According to HSE06, MgCu2SiTe2S2 in C2, no. 5 has a calculated electronic band gap of 2.21 eV.